DFT results

| formula | space group | method | result |
|---|---|---|---|
| RbAgSe₄ | P2₁2₁2₁ | r2SCAN+rVV10 | hole effective mass along the a axis 1.3 m0; m_h* along c 2.1 m0; b-axis hole mass m_h,b 10 m0 |
| zircon-type holmium orthoarsenate | - | r2SCAN | ab-plane hole mass 2.5 m0; m_h* along c 6.1 m0 |